crystal	symmetry	system	method	remark	result
amorphous In-Ga-Zn oxide (In:Ga:Zn = 1:1:2)	-	O atom (neighbours Ga at 1.94 Å (which has 4 O), In at 2.10 Å (5 O), In at 2.16 Å (6 O); 1.68 Å from the defect) at an O vacancy (charge +2; the missing O was bonded to 4 In; nearest metals In at 2.3 Å, In at 2.4 Å, In at 2.4 Å, Zn at 2.8 Å and In at 3.3 Å), 1 eV broadening, energy scale calibrated to ZnO's measured peak	LAK with a full core hole on r2SCAN geometries	such values missed their lab check; a learned potential made the glass; includes a lasting rearrangement of the glass	X-ray absorption onset E_onset at the O K edge (0.25 Mb criterion) 531.51 eV; E_centroid (O K-edge XAS, 528–548 eV) 538.54 eV; X-ray absorption peak energy Ep (O K edge, 1st of 4 peaks) 533.1 eV; photon energy of O K-edge absorption peak 2 of 4 538.2 eV; hν at O K-edge XAS peak 3 of 4 541.7 eV; E_peak (O K-edge XAS, peak 4 of 4) 545.7 eV
monoclinic ZrO2	P21/c, no. 14	Ga(Zr)–N(O) pair, charge +1, spin 1/2, on the O site with 3 Zr at a mean 2.09 Å, about C1 symmetry, nucleus: Ga with 4 O at 1.85 to 2.17 Å and 1 N at 1.93 Å, part of the defect, 1.93 Å from the atom with the most spin	HSE06 hybrid DFT	this charge is never the stable one; the isotropic part lacks core polarization	⁶⁹Ga isotropic hyperfine coupling -114 MHz; dipolar hyperfine coupling T(⁶⁹Ga) (A∥ = A_iso + 2T) 2.33 MHz
clean TiN(100)	-	surface Ti atom (bonded to H and 5 N; 0.1 Å above the adsorbate-free surface's top heavy atom) beside the adsorbed product of the step SiH4 → SiH3* + H*, θ = 0.86 nm⁻²	r2SCAN+rVV10	the program warned about the relaxation's electronic state; the product may have lower forms	d(Ti–H) 1.75 Å; length of the shortest titanium–nitrogen bond 2.12 Å; longest Ti–N bond 2.24 Å
monoclinic ordered Sc0.125Al0.875N	Cm, no. 8	Er(Sc) center, ordered alloy	r2SCAN with HSE06 band edges + a polaron self-interaction correction	-	0–0 transition energy for electron capture starting from charge state +1 4.59 eV; reorganisation energy λ for electron capture by a centre of charge +1 0.66 eV; mean phonon energy of the q → q − 1 electron-capture transition with q = +1 71 meV; lower limit on the Huang–Rhys factor for electron capture by a center of charge +1 9.3; configuration-coordinate crossing-point barrier for electron capture by the +1 charge state 5.90 eV; PL band width W(300 K) for electron capture by the +1 state 0.54 eV
bare Rh(111) surface	-	Si atom (in SiH; bonded to H, and to 3 Rh of the surface) of reacted SiH2 (split into SiH (on Rh) and H (on Rh)), θ = 1.01 nm⁻²	r2SCAN ΔSCF on r2SCAN+rVV10 geometries	not checked against measurements; other products may be lower	XPS chemical shift of Si 2p3/2 vs. Si bonded to 2 H in SiH2(g) (adsorbate-free surface work function added) -4.14 eV; Si 2p3/2 binding-energy shift excluding final-state relaxation, with the pre-adsorption surface work function added (reference: Si bonded to 2 H in gas-phase SiH2) 0.34 eV; final-state (FS) term of the Si 2p3/2 CLS (ref. Si bound to 2 H in SiH2 gas, adsorbate-free surface WF added) -4.48 eV
amorphous SnO2	-	one triplet O2 molecule	rev-vdW-DF2 on r2SCAN+rVV10 geometries	not checked against measurements; a learned potential made the glass; the search can miss sites where the gas takes an electron or reacts; in some cells the gas is partly an ion, which semilocal DFT favours, or some of the gas's spin passes to the glass, or a lower path may be missing, or what the saddle joins is unconfirmed, or the barrier is only a lower bound for its path, or the top is approximate, as no saddle converged, or one of the path's saddles is unconfirmed, so the barrier may be too low	median permeation activation energy EP (5 cells, maximum along the most favorable pathway through the glass, measured from the free gas) 3.74 eV; median migration energy Em of 5 model cells (deepest site to the peak of the lowest-barrier path across the glass) 2.31 eV
H-terminated Ge(100)-(2×1) (one H per dimer atom)	-	surface Ge atom (bonded to 3 Ge, and to Zn of the adsorbate; 0.1 Å above the adsorbate-free surface's top heavy atom) beside the adsorbed product of the step Ge-H* + ZnEt2 → Ge-ZnEt* + C2H6, θ = 0.78 nm⁻²	r2SCAN ΔSCF on r2SCAN+rVV10 geometries	its lab check passed, but had no case like this; a 3p hole stands in for the 3d one; the product may have lower forms	EB(Ge 3d5/2) (adsorbate-free surface E_vac = 0, calibrated to one experimental line) 33.46 eV; Ge 3d5/2 chemical shift referenced to the substrate's own Ge 3d5/2 line -0.20 eV; ΔBE_initial(Ge 3d5/2) vs. substrate peak -0.26 eV; core-hole screening contribution to the Ge 3d5/2 BE shift relative to the substrate signal 0.06 eV
MgZnO2 in space group Pmc2₁ with 3.12% Si substitution on the Zn sublattice, 6.6×10²⁰ cm⁻³	-	ordered-alloy model without spin-orbit coupling, periodic arrangement of neutral dopant atoms, undoped bulk r2SCAN cell dimensions	r2SCAN meta-GGA	not checked against measurements	calculated undoped band-gap energy Eg0 2.659 eV